Calculations on the point defect Bi_S (site 3 of 3) in Zn5S3Te2 (R3m) (1-in-12 replacement) with TASK (remark: doubtful: the moment doesn't fit the electron count, so bands are partly filled on this k-mesh) yield a net spin magnetisation per cell of 0.556 μ_B and a maximum local spin moment of 0.159 μ_B.

With DFT (LDA), we obtain for the neutral point defect Vac_H (site 2 of 2) in Li3RhH4 (Cmcm) (48 atoms per supercell) a net spin magnetisation per cell of 0.998 μ_B and a maximum local spin moment of 0.309 μ_B.

With DFT-PBEsol, we obtain for the point defect Er_V in scheelite-type YVO4 (1-in-4 replacement) a net spin magnetisation per cell of 5 μ_B and a maximum local spin moment of 3.099 μ_B.

With SOGGA, we obtain for the point defect P_S in CsCuS (Cmcm) (1-in-12 replacement) a net spin magnetisation per cell of 0.999 μ_B and a maximum local spin moment of 0.227 μ_B.